Crystal  Case  Functional  Remark  Result
baddeleyite (ZrO<sub>2</sub>)  manganese-on-zirconium substitution (MnZr), charge -1, spin 2, about C1 symmetry, nucleus: Mn with 6 O at 1.89 to 2.28 Å, part of the defect and with the most spin  HSE06 hybrid DFT  -  Voronoi spin population of the atom 3.848 electrons; l = 0 projected spin population in the atom's PAW sphere 0.025 electrons; PAW-sphere p spin population of the atom 0.027 electrons; d-orbital spin population in the atom's PAW sphere 3.764 electrons
GaAlAs<sub>2</sub> (P-4m2) with a substitutional Zn concentration of 6.8×10²⁰/cm³ (6.25% of Al lattice sites)  ordered alloy, periodic array of neutral dopants, at the undoped r2SCAN lattice, no spin-orbit coupling  LAK on r2SCAN geometries  the same calculation in HSE06 missed its lab check  upward shift of the absorption onset energy 0.141 eV; hole effective mass from the plasma frequency 0.506 m₀; bare plasma energy 1.36 eV
amorphous In-Ga-Zn oxide (In:Ga:Zn = 2:3:1)  Ga atom (neighbours O at 1.91, 1.94, 1.95 and 2.01 Å; H at 1.65 Å; nearest metal In at 2.87 Å; 1.65 Å from the defect) at an O vacancy with one H 2.0 Å away (charge -1; as H on metal; the missing O was bonded to 1 In and 2 Ga; the metals nearest to the vacant site are In at 1.5 Å, Ga at 2.0 Å, Ga at 2.6 Å, Zn at 3.3 Å and Ga at 3.4 Å)  HSE06 ΔSCF on r2SCAN geometries  not checked against measurements; a learned potential made the glass; it may ionize in a larger cell; metals trap two of the electrons, and in HSE06 such forms are almost never as stable as charge +1; without the cell's charged background, about 0.2 eV higher per unit of positive charge  Ga 2p chemical shift in binding energy, referenced to the average of all Ga sites in the defect-free film -0.68 eV
gaseous SnF3(NH2)  name: amidotrifluorotin  binary-encounter-Bethe (BEB) theory on G0W0 levels//ωB97X-D3(BJ)  not checked against measurements  Maxwellian electron-impact ionization rate coefficient at T<sub>e</sub> = 2 eV 5.1e-17 m³/s; Maxwellian electron-impact ionization rate coefficient at T<sub>e</sub> = 3 eV 6.6e-16 m³/s; Maxwellian electron-impact ionization rate coefficient at T<sub>e</sub> = 5 eV 6.3e-15 m³/s; Maxwellian electron-impact ionization rate coefficient at T<sub>e</sub> = 10 eV 4.4e-14 m³/s